First-principles data

With r2SCAN+rVV10, we obtain for stannite Cu2HgGeTe4 a shear modulus of 22 GPa and a Young's modulus of 59 GPa.

With r2SCAN, we obtain for a (010)-oriented surface of LiZr2N3 (space group Immm, #71) a surface energy of 1.25 J/m2.

Calculations on PbSn9O20 (space group Cmmm) with r2SCAN+rVV10 yield a density of 7.25 g/cm³, an energy above competing phases of 4 meV/atom and a cohesive energy of 4.90 eV/atom.

Calculations on AlSbO4 (aluminum antimonate) (space group I41md, #109) with HSE06 yield a calculated least direct gap of 3.42 eV and a calculated band gap with spin-orbit coupling of 3.43 eV.

Calculations on NiRh2O4 (nickel rhodite) (space group Imma, #74) with r2SCAN+U yield a volume of 11.0 Å³/atom.

With r2SCAN+rVV10, we obtain for In3BiTe (space group P21/m, #11) a shear modulus of 16 GPa and a Young's modulus of 38 GPa.

Calculations on ZnSiO2(OH)2 (space group C2, #5) with r2SCAN+D4 yield a net magnetic moment of 0.00 μB/atom.

Calculations on alpha-sodium disulfide with r2SCAN+rVV10 yield a net magnetic moment of 0.00 μB/atom.

With r2SCAN, we obtain for AgGaSi3H2Br3 (space group P-1) an electron mass in the lightest direction of 0.28 mₑ, an electron mass in the heaviest direction of 0.50 mₑ, an electrons' distance to the next band at their edge of 0.40 eV, an electrons' least distance to the next band, among the states near their edge of 0.31 eV, a distance from the electrons' edge to the other spin's of 0.00 eV and a hole mass in the lightest direction of 0.34 mₑ.

With HSE06, we obtain for Li3La5Bi3FeV4O24 (space group P1, #1) (remark: the magnetic order is undecided) a net magnetic moment of 0.00 μB/atom.

Calculations on BaLa2Rh (space group R3m, #160) with r2SCAN yield a formation energy of -0.44 eV/atom.

With r2SCAN, we obtain for HfTiO4 (hafnium titanate) (space group R3, #146) a density of 6.77 g/cm³, an energy above competing phases of 163 meV/atom and a cohesive energy of 7.15 eV/atom. In experiments on HfTiO4 (Pbcn), the density is 7.21 g/cm³.

Calculations on a (20-2-1)-oriented surface of Ni3Pt8Cu (space group P-3m1, #164) (slab: large) with r2SCAN yield an adsorption energy of F by r2SCAN of 0.13 eV.

Calculations on Ti2Nb4N3Cl5F (space group Cm, #8) with r2SCAN+D4 yield a density of 4.79 g/cm³, an energy above competing phases of 113 meV/atom and a states at Fermi level of 0.40 per eV per atom.

Calculations on Tb6ThSe8 (space group Cmmm, #65) with r2SCAN (remark: 4f moments left out) yield a net magnetic moment of 0.00 μB/atom.

Calculations on CaTiN2 (space group Pmmn, #59) with r2SCAN yield a bulk modulus of 131 GPa.

With r2SCAN, we obtain for ZnB4N4 (space group P31m, #157) a net magnetic moment of 0.00 μB/atom.

With r2SCAN, we obtain for Be7C2N2 (space group Pmma, #51) a shear modulus of 213 GPa and a Young's modulus of 478 GPa.

Calculations on Pt2SbTe (space group Pmmn, #59) with r2SCAN yield a density of 12.34 g/cm³, an energy above competing phases of 100 meV/atom, a cohesive energy of 4.36 eV/atom and a states at Fermi level of 0.56 per eV per atom.

Calculations on Ca4HfZr3S12 (space group R3, #146) with r2SCAN yield a net magnetic moment of 0.00 μB/atom.

Calculations on the hydrogen interstitial in weberite-type Y3TaO7 (space group C2221, #20) with derived from HSE06, and from the study of a defect (r2SCAN, against HSE06's band edges) yield a formation energy of H⁺ at hydrogen's donor level of 1.44 eV.

Calculations on a (10-16)-oriented surface of Fe8Ga (space group P-3m1, #164) with r2SCAN yield a surface energy of 2.45 J/m2.

Calculations on a (0001)-oriented surface of HgAl4 (space group R-3m, #166) with the study of adsorption in HSE06+D4 (starting from r2SCAN's structures) yield an adsorption energy of O by HSE06+D4 of 2.98 eV.

With PBEsol, we obtain for Sc3Al2 (space group P42/mnm, #136) a net magnetic moment of 0.00 μB/atom.

With r2SCAN, we obtain for the helium interstitial in NiSi3P4 (space group I-42m, #121) a binding energy of one added He atom of -1.58 eV, a volume that one added He atom takes up of 5.1 Å³ and a change of the cell's net moment with one He atom added of 0.00 μB.

With r2SCAN, we obtain for ScIrO3 (space group R-3, #148) a formation energy of -2.14 eV/atom.

Calculations on Sn2GeF6 (space group P-1, #2) with r2SCAN yield a shear modulus of 9 GPa and a Young's modulus of 22 GPa.

Calculations on AcBiAl2O6 (space group Pmc21, #26) with HSE06 yield a calculated band gap of 5.14 eV.

With HSE06+D3, we obtain for ZnAlSbTe (space group R3m, #160) a calculated band gap of 2.16 eV.

Calculations on a (114)-oriented surface of Ti3CuSi3 (space group Cmcm, #63) with r2SCAN yield a work function of 4.37 eV.

With r2SCAN, we obtain for a (103)-oriented surface of Be11RhSe12 (space group C2, #5) (remark: perhaps lowered by a distortion) a surface energy of 0.40 J/m2.

With r2SCAN, we obtain for TiCl3F (space group I41/a, #88) a shear modulus of 6 GPa and a Young's modulus of 14 GPa.